{"formula": "C", "sg": "Fd-3m", "case": "Rh on C's site, charge 0, spin 1/2, about C3v symmetry, nucleus: Rh with 12 C at 1.83 to 2.57 Å, part of the defect, 1.83 Å from the atom with the most spin", "xc": "DFT-HSE06", "remark": "transition-metal guests' couplings missed their lab check; the orbital term is left out, and may be large", "¹⁰³Rh isotropic hyperfine parameter a [MHz]": -8.56, "anisotropic ¹⁰³Rh hyperfine constant b (A∥ = a + 2b) [MHz]": -36.5}
{"formula": "monoclinic HfO2", "sg": "P21/c", "case": "Rh on Hf's site, charge 0, spin 1/2, about C1 symmetry, nucleus: Rh with 6 O at 1.91 to 2.17 Å, part of the defect and with the most spin", "xc": "DD-PBE0 on HSE06 geometries", "remark": "transition-metal guests' couplings missed their lab check; the orbital term is left out, and may be large", "¹⁰³Rh isotropic hyperfine parameter a [MHz]": 39.2, "anisotropic ¹⁰³Rh hyperfine constant b (A∥ = a + 2b) [MHz]": 21.1}
{"formula": "3C-SiC", "case": "substitutional rhodium impurity at the silicon site, 3C polytype, charge 0, spin 1/2, about C3v symmetry, nucleus: Rh with 4 C at 1.99 to 2.03 Å, part of the defect and with the most spin", "xc": "PBEsol on HSE06 geometries", "remark": "transition-metal guests' couplings missed their lab check; the orbital term is left out, and may be large", "¹⁰³Rh isotropic hyperfine parameter a [MHz]": 3.26, "anisotropic ¹⁰³Rh hyperfine constant b (A∥ = a + 2b) [MHz]": -9.96}
{"formula": "beta-Si3N4", "sg": "P63/m", "case": "substitutional rhodium impurity at the silicon site, charge -1, spin 1, about C1 symmetry, nucleus: Rh with 4 N at 1.91 to 2.05 Å, part of the defect and with the most spin", "xc": "DD-PBE0 on HSE06 geometries", "remark": "transition-metal guests' couplings missed their lab check; the orbital term is left out, and may be large", "¹⁰³Rh isotropic hyperfine parameter a [MHz]": 38.7, "anisotropic ¹⁰³Rh hyperfine constant b (A∥ = a + 2b) [MHz]": 17.7}